Task: estimate the rVV10 result for PbFBr (P4/nmm).
Answer: bulk modulus 48 GPa

Q: What does r²SCAN give for RaAs₂O₆ (P-31m)?
A: The bulk modulus is 118 GPa.

Q: What does r²SCAN give for La₂Rh₄FeBi₃ (P-4m2) (remark: not the ground state)?
A: The bulk modulus is 108 GPa.

Q: What does GGA-PBEsol give for GdPdAl (Pnma)?
A: The bulk modulus is 101 GPa.

Q: What does PET-OMat-S (machine-learned potential) give for SrCd₅Se₆ (C2/m)?
A: The bulk modulus is 45 GPa.

Task: estimate the LDA result for CrIr₇ (Fm-3m).
Answer: bulk modulus 384 GPa

Task: estimate the rev-vdW-DF2 result for selenium(IV) oxide (P4₂/mbc).
Answer: bulk modulus 28 GPa

Q: What does PET-MAD-S 1.6 (machine-learned potential) give for KLiZnS₂ (I-4m2) (lattice parameters set to RbLiZnS₂ values)?
A: The bulk modulus is 25 GPa.

Measurements on HgTe (F-43m) find a bulk modulus of 47.59 GPa.
Q: What does optB88-vdW give for wurtzite HgTe (P63mc)?
A: The bulk modulus is 35 GPa.

Task: estimate the GGA-PBEsol result for Ru2CuAl (P4/mmm).
Answer: bulk modulus 233 GPa

Task: estimate the rev-vdW-DF2 result for PoSbBr (P3m1).
Answer: bulk modulus 27 GPa

Q: What does MACE-MPA-0 (machine-learned potential) give for LuSc₂ZnN (P4/mmm)?
A: The bulk modulus is 100 GPa.